{"formula": "W3VC4", "sg": "Pmm2", "xc": "LDA", "N(E) within ~0.2 eV of E_F [states/eV per atom]": 0.444}
{"formula": "Pt3In", "sg": "Cmmm", "xc": "r2SCAN+SOC", "N(E) within ~0.2 eV of E_F [states/eV per atom]": 0.453, "average v_F [10⁵ m/s]": 4.374}
{"formula": "TiCuAl", "sg": "Immm", "xc": "vdW-DF3-opt2", "N(E) within ~0.2 eV of E_F [states/eV per atom]": 0.974}
{"formula": "AlB2-type TiB2", "case": "under biaxial strain of +1.2% in the (10-10) plane", "xc": "rSCAN", "N(E) within ~0.2 eV of E_F [states/eV per atom]": 0.136, "strain energy [meV per atom]": 5.106, "mean biaxial stress (tension positive) [GPa]": 7.637}
{"formula": "FePdPt2", "sg": "P4/mmm", "case": "+1.5% uniaxial strain along [110]", "xc": "N12", "N(E) within ~0.2 eV of E_F [states/eV per atom]": 1.149, "average v_F [10⁵ m/s]": 2.688, "maximum local spin moment [μB]": 3.036, "strain energy [meV per atom]": 2.269, "longitudinal stress in uniaxial tension (+) or compression (−) [GPa]": 3.324}
{"formula": "Nb5Cu", "sg": "Cmmm", "xc": "PBEsol", "N(E) within ~0.2 eV of E_F [states/eV per atom]": 1.049, "Voigt–Reuss–Hill shear modulus [GPa]": 54.51, "Young's modulus (Voigt–Reuss–Hill average) [GPa]": 148.6, "Poisson's ratio from the Hill-averaged bulk and shear moduli": 0.363, "polycrystalline longitudinal sound velocity [km s⁻¹]": 5.361, "polycrystalline shear wave velocity [km s⁻¹]": 2.487}
{"formula": "Sc4GaC2Sb", "sg": "P-6m2", "xc": "HSE06", "N(E) within ~0.2 eV of E_F [states/eV per atom]": 0.188}
{"formula": "La2PdIrMg4", "sg": "Amm2", "xc": "PBEsol", "N(E) within ~0.2 eV of E_F [states/eV per atom]": 0.588, "Voigt–Reuss–Hill shear modulus [GPa]": 28.51, "Young's modulus (Voigt–Reuss–Hill average) [GPa]": 74.23, "Poisson's ratio from the Hill-averaged bulk and shear moduli": 0.302, "polycrystalline longitudinal sound velocity [km s⁻¹]": 4.034, "polycrystalline shear wave velocity [km s⁻¹]": 2.150}
{"formula": "LaZn2Sb", "sg": "P4/mmm", "xc": "PBEsol", "N(E) within ~0.2 eV of E_F [states/eV per atom]": 0.463, "average v_F [10⁵ m/s]": 5.716, "Voigt–Reuss–Hill shear modulus [GPa]": 34.30, "Young's modulus (Voigt–Reuss–Hill average) [GPa]": 86.56, "c11 [GPa]": 114.2, "c12 [GPa]": 63.53}
{"formula": "Ca2CuO3", "sg": "Immm", "case": "uniaxial strain ∥ [001]: +0.5%", "xc": "LDA", "N(E) within ~0.2 eV of E_F [states/eV per atom]": 0.120}
{"formula": "orthorhombic NiGe", "sg": "Pnma", "case": "uniaxial strain ∥ [001]: +2%", "xc": "r2SCAN", "N(E) within ~0.2 eV of E_F [states/eV per atom]": 0.326, "strain energy [meV per atom]": 1.880, "longitudinal stress in uniaxial tension (+) or compression (−) [GPa]": 2.167}
{"formula": "Ba2Mg3Ga", "sg": "R-3m", "xc": "r2SCAN", "N(E) within ~0.2 eV of E_F [states/eV per atom]": 0.808, "Drude plasma energy ħω_p averaged over directions [eV]": 3.382, "ab-plane unscreened plasma frequency [eV]": 3.249, "Drude plasma energy ħω_p along the c axis [eV]": 3.635, "orientation-averaged ρλ product [10⁻¹⁶ Ω m²]": 18.79, "basal-plane ρλ [10⁻¹⁶ Ω m²]": 20.49}
{"formula": "NbAu2", "sg": "Cmcm", "xc": "LDA", "N(E) within ~0.2 eV of E_F [states/eV per atom]": 0.574}
{"formula": "ScPdAg", "sg": "Cmcm", "xc": "optB88-vdW", "N(E) within ~0.2 eV of E_F [states/eV per atom]": 0.499}
{"formula": "ScZrTi2P2", "sg": "I4mm", "xc": "TM", "N(E) within ~0.2 eV of E_F [states/eV per atom]": 0.720}
{"formula": "V4AlC2P", "sg": "P-6m2", "xc": "r2SCAN", "N(E) within ~0.2 eV of E_F [states/eV per atom]": 0.448}